Computed values

wurtzite AlN in P63mc, Si on Al's site next to Zr on Al's site, charge 0, spin 1, about C1 symmetry, nucleus: Al with 4 N at 1.84 to 1.91 Å, 3.19 Å from the atom with the most spin; HSE06 hybrid DFT (remark: the sign means little, as η is near 1); ²⁷Al quadrupolar coupling constant 3.31 MHz; EFG asymmetry (V_xx − V_yy)/V_zz 0.94